- surface reaction Pt(CH3)2(CO)(a) → Pt(CH3)2(a) + CO(a) over Si-terminated PtSi(011) (axes b < a < c): rev-vdW-DF2 (remark: this method puts whole depositions too far uphill; a pose with a barely broken bond is lower) ΔEr (each adsorbed species calculated separately) 0.01 eV
- AlMe2Cl adsorbed on fluorinated monoclinic ZrO2(-111), with 18.0 F per nm², coverage 0.75 per nm², intact: r2SCAN+rVV10 (remark: the surface is metastable, as it has a lower form; at best metastable, as a reacted form is lower in r2SCAN+rVV10; a bond of the surface opens) min. d(Cl–Zr), adsorbate Cl to surface Zr 2.69 Å, min. d(Al–F), adsorbate Al to surface F 1.85 Å, largest change in d(Al–Cl) from the free to the adsorbed molecule 0.191 Å
- substrate-free ultrathin HfO2 film (polar orthorhombic Pmn21 parent phase, (011) orientation, 5 cation layers), indexed on a 3.4 × 5.1 × 3.8 Å cell, in-plane lattice relaxed, with areas as cut, bare, faces named by its polarization as cut: r2SCAN on r2SCAN+rVV10 geometries (remark: not checked against measurements) polymorph energy of the bulk from which the slab was cut, measured from the monoclinic (P21/c) bulk 125.0 meV per cation
- interstitial H in amorphous In2O3, 180-atom sample no. 5, Fermi level at the conduction band minimum, against ½H2: r²SCAN (remark: a learned potential made the glass; not checked against measurements; the trap may ionise in a larger cell) minimum formation energy across sites in the -1 charge state (O–H configuration with two electrons trapped nearby) 0.62 eV